DFT results

Calculations on CaMg7 (P-6m2) with DFT (r2SCAN) yield a ratio of absorption cross-section to particle volume for a small sphere suspended in water at wavelengths of 400 to 700 nm of 11 μm²/μm³ and a ratio of absorption cross-section to particle volume for a small sphere suspended in water at wavelengths of 700 to 1350 nm of 1.3 μm²/μm³.

With r2SCAN+rVV10, we obtain for Eu3PbN (Pm-3m) a ratio of absorption cross-section to particle volume for a small sphere suspended in water at wavelengths of 400 to 700 nm of 13 μm²/μm³ and a ratio of absorption cross-section to particle volume for a small sphere suspended in water at wavelengths of 700 to 1350 nm of 4.8 μm²/μm³.

Calculations on TaRhPt4 intermetallic (C2/m) with DFT (r2SCAN) yield a ratio of absorption cross-section to particle volume for a small sphere suspended in water at wavelengths of 400 to 700 nm of 11 μm²/μm³ and a ratio of absorption cross-section to particle volume for a small sphere suspended in water at wavelengths of 700 to 1350 nm of 3.7 μm²/μm³.

With DFT (r2SCAN), we obtain for NiRh4ZnIn2 intermetallic (P4/mmm) a ratio of absorption cross-section to particle volume for a small sphere suspended in water at wavelengths of 400 to 700 nm of 17 μm²/μm³ and a ratio of absorption cross-section to particle volume for a small sphere suspended in water at wavelengths of 700 to 1350 nm of 4.5 μm²/μm³.

With DFT (r2SCAN), we obtain for Ba2InTiO6 (Fm-3m) a ratio of absorption cross-section to particle volume for a small sphere suspended in water at wavelengths of 400 to 700 nm of 1.2 μm²/μm³ and a ratio of absorption cross-section to particle volume for a small sphere suspended in water at wavelengths of 700 to 1350 nm of 14 μm²/μm³.

With DFT (r2SCAN), we obtain for PtAg3 (P-6m2) a ratio of absorption cross-section to particle volume for a small sphere suspended in water at wavelengths of 400 to 700 nm of 29 μm²/μm³ and a ratio of absorption cross-section to particle volume for a small sphere suspended in water at wavelengths of 700 to 1350 nm of 2.5 μm²/μm³.

Calculations on InGa5 intermetallic (Immm) with DFT (r2SCAN) yield a ratio of absorption cross-section to particle volume for a small sphere suspended in water at wavelengths of 400 to 700 nm of 4.6 μm²/μm³ and a ratio of absorption cross-section to particle volume for a small sphere suspended in water at wavelengths of 700 to 1350 nm of 1.5 μm²/μm³.

Calculations on SrPt2P2 (strontium platinum phosphide) (P4/nmm) with DFT (r2SCAN) yield a ratio of absorption cross-section to particle volume for a small sphere suspended in water at wavelengths of 400 to 700 nm of 24 μm²/μm³ and a ratio of absorption cross-section to particle volume for a small sphere suspended in water at wavelengths of 700 to 1350 nm of 7.1 μm²/μm³.

With DFT (r2SCAN), we obtain for Y3Ni2Cu9 intermetallic (Immm) a ratio of absorption cross-section to particle volume for a small sphere suspended in water at wavelengths of 400 to 700 nm of 19 μm²/μm³ and a ratio of absorption cross-section to particle volume for a small sphere suspended in water at wavelengths of 700 to 1350 nm of 4.9 μm²/μm³.

With DFT (r2SCAN), we obtain for IrZnB (P21/m) a ratio of absorption cross-section to particle volume for a small sphere suspended in water at wavelengths of 400 to 700 nm of 12 μm²/μm³ and a ratio of absorption cross-section to particle volume for a small sphere suspended in water at wavelengths of 700 to 1350 nm of 4.9 μm²/μm³.

With DFT (r2SCAN), we obtain for YRh2Ge (yttrium rhodium germanide) (I4/mmm) a ratio of absorption cross-section to particle volume for a small sphere suspended in water at wavelengths of 400 to 700 nm of 13 μm²/μm³ and a ratio of absorption cross-section to particle volume for a small sphere suspended in water at wavelengths of 700 to 1350 nm of 4.4 μm²/μm³.

With DFT (r2SCAN), we obtain for Ti4Rh3Zn intermetallic (P4/mmm) a ratio of absorption cross-section to particle volume for a small sphere suspended in water at wavelengths of 400 to 700 nm of 12 μm²/μm³ and a ratio of absorption cross-section to particle volume for a small sphere suspended in water at wavelengths of 700 to 1350 nm of 5.1 μm²/μm³.

With DFT (r2SCAN), we obtain for Zr3Zn4Ga2 intermetallic (C2/m) a ratio of absorption cross-section to particle volume for a small sphere suspended in water at wavelengths of 400 to 700 nm of 14 μm²/μm³ and a ratio of absorption cross-section to particle volume for a small sphere suspended in water at wavelengths of 700 to 1350 nm of 5.3 μm²/μm³.

With DFT (r2SCAN), we obtain for Ca6Ag5Bi intermetallic (Immm) a ratio of absorption cross-section to particle volume for a small sphere suspended in water at wavelengths of 400 to 700 nm of 33 μm²/μm³ and a ratio of absorption cross-section to particle volume for a small sphere suspended in water at wavelengths of 700 to 1350 nm of 7.8 μm²/μm³.

Calculations on LaZrAu2Ga2 intermetallic (P-6m2) with DFT (r2SCAN) yield a ratio of absorption cross-section to particle volume for a small sphere suspended in water at wavelengths of 400 to 700 nm of 15 μm²/μm³ and a ratio of absorption cross-section to particle volume for a small sphere suspended in water at wavelengths of 700 to 1350 nm of 5.4 μm²/μm³.

Calculations on SrPt2In intermetallic (R-3m) with DFT (r2SCAN) yield a ratio of absorption cross-section to particle volume for a small sphere suspended in water at wavelengths of 400 to 700 nm of 26 μm²/μm³ and a ratio of absorption cross-section to particle volume for a small sphere suspended in water at wavelengths of 700 to 1350 nm of 5.2 μm²/μm³.

Calculations on Ca6AuIn5 intermetallic (Cmmm) with DFT (r2SCAN) yield a ratio of absorption cross-section to particle volume for a small sphere suspended in water at wavelengths of 400 to 700 nm of 27 μm²/μm³ and a ratio of absorption cross-section to particle volume for a small sphere suspended in water at wavelengths of 700 to 1350 nm of 6.2 μm²/μm³.

With DFT (r2SCAN), we obtain for Ti3NbZn2 intermetallic (P4/mmm) a ratio of absorption cross-section to particle volume for a small sphere suspended in water at wavelengths of 400 to 700 nm of 15 μm²/μm³ and a ratio of absorption cross-section to particle volume for a small sphere suspended in water at wavelengths of 700 to 1350 nm of 4.8 μm²/μm³.

Calculations on Cu2AuAlSe4 (copper gold aluminum selenide) (I-42m) with DFT (r2SCAN) yield a ratio of absorption cross-section to particle volume for a small sphere suspended in water at wavelengths of 400 to 700 nm of 6.6 μm²/μm³ and a ratio of absorption cross-section to particle volume for a small sphere suspended in water at wavelengths of 700 to 1350 nm of 32 μm²/μm³.

With DFT (r2SCAN), we obtain for As1 C1 Sc2 (P63/mmc) a ratio of absorption cross-section to particle volume for a small sphere suspended in water at wavelengths of 400 to 700 nm of 23 μm²/μm³ and a ratio of absorption cross-section to particle volume for a small sphere suspended in water at wavelengths of 700 to 1350 nm of 6.6 μm²/μm³.

With DFT (r2SCAN), we obtain for Y2ScPt9 intermetallic (P4/mmm) a ratio of absorption cross-section to particle volume for a small sphere suspended in water at wavelengths of 400 to 700 nm of 7.9 μm²/μm³ and a ratio of absorption cross-section to particle volume for a small sphere suspended in water at wavelengths of 700 to 1350 nm of 5.0 μm²/μm³.

With DFT (r2SCAN), we obtain for Ir4InSb12 (iridium indium antimonide) (Im-3) a ratio of absorption cross-section to particle volume for a small sphere suspended in water at wavelengths of 400 to 700 nm of 6.0 μm²/μm³ and a ratio of absorption cross-section to particle volume for a small sphere suspended in water at wavelengths of 700 to 1350 nm of 1.7 μm²/μm³.

Calculations on TiMnFeSb (F-43m) with DFT (r2SCAN) yield a ratio of absorption cross-section to particle volume for a small sphere suspended in water at wavelengths of 400 to 700 nm of 14 μm²/μm³ and a ratio of absorption cross-section to particle volume for a small sphere suspended in water at wavelengths of 700 to 1350 nm of 4.0 μm²/μm³.

With DFT (r2SCAN), we obtain for Sc3Cu4Ga2 (C2/m) a ratio of absorption cross-section to particle volume for a small sphere suspended in water at wavelengths of 400 to 700 nm of 23 μm²/μm³ and a ratio of absorption cross-section to particle volume for a small sphere suspended in water at wavelengths of 700 to 1350 nm of 5.4 μm²/μm³.